| crystal | system | method | remark | BE(Hf 4f7/2) relative to E_vac of the surface prior to adsorption (single-line experimental calibration) [eV] |
|---|---|---|---|---|
| fluorinated monoclinic HfO2(-111), with 18.3 F per nm² | surface Hf atom (bonded to 4 F and 4 O; 2.2 Å below the adsorbate-free surface's top heavy atom) beside intact adsorbed H2O, coverage 0.76 per nm² | HSE06 ΔSCF on r2SCAN+rVV10 geometries | its lab check passed, but had no case like this; the surface is metastable, as it has a lower form; its calibration, in a metal, may not carry over; a bond of the surface opens; less sure for a transition metal in a compound | 25.05 |